First-principles data

4H-SiC slab with SiO2-covered polar surfaces, Si atom (bonded to 3 O at 1.60 to 1.65 Å and 1 Cl at 2.01 Å; bonded to the added Cl; 4.6 Å into the amorphous SiO2 from the interface at the Si face (0001) of 4H-SiC) at a Si dangling bond (backed by three O) with added Cl (charge 0; 5.0 Å into the amorphous SiO2 from the interface at the Si face (0001) of 4H-SiC) in a stack
functional: PBEsol ΔSCF on HSE06 geometries
remark: atoms' shifts narrowly missed their lab check; one small model of the interface; the frozen core made Si's shifts 12% too large in test molecules; includes this model's interface dipole
Si 2p XPS chemical shift from the mean binding energy in the defect-free 4H-SiC interior: 2.34 eV
silicon 2p chemical shift excluding final-state screening, referred to the average photoemission line inside the defect-free SiC (4H polytype): 0.97 eV
core-hole screening component of the silicon 2p XPS shift from the mean peak position inside the 4H-SiC without the defect: 1.37 eV